{"compound": "trigonal AlIn2NAs2", "space_group": "P3m1, No. 156", "system": "(11-20) surface, 5.9 Å thick layer", "method": "HSE06 hybrid DFT", "E_vac − E_VBM [eV]": 5.41}
{"compound": "Ra2ZrO4", "space_group": "I4/mmm", "system": "(100) surface, 10.5 Å film", "method": "HISS", "E_vac − E_VBM [eV]": 4.73}
{"compound": "RbKSb2S4", "space_group": "C2", "system": "(100) surface, 7.6 Å film", "method": "TASK", "E_vac − E_VBM [eV]": 4.26}
{"compound": "germania", "system": "thin film exposing the (001) face, around 10 Å in thickness", "method": "r2SCAN meta-GGA", "E_vac − E_VBM [eV]": 8.73}
{"compound": "orthorhombic Sn4AuRb3", "space_group": "Pmmn, No. 59", "system": "(001) surface, 13.1 Å thick layer", "method": "r2SCAN+D3(BJ)", "E_vac − E_VBM [eV]": 3.04}
{"compound": "orthorhombic indium(III) sulfide", "space_group": "Pbam, No. 55", "system": "2D slab, layer count 1", "method": "HISS", "E_vac − E_VBM [eV]": 7.43}
{"compound": "KCdAs", "space_group": "P4/nmm", "system": "(100) surface, 6.8 Å film", "method": "HSE06 hybrid DFT", "E_vac − E_VBM [eV]": 3.75}
{"compound": "tetragonal aluminum nitride", "space_group": "P4_2/mnm, No. 136", "system": "(110) surface, 16.8 Å thick layer", "method": "HLE17", "E_vac − E_VBM [eV]": 6.82, "expt.": "AlN (P63mc): ionisation energy = 9.5 eV (air-exposed epitaxial film, unchanged after sputter and anneal, synchrotron ARUPS)"}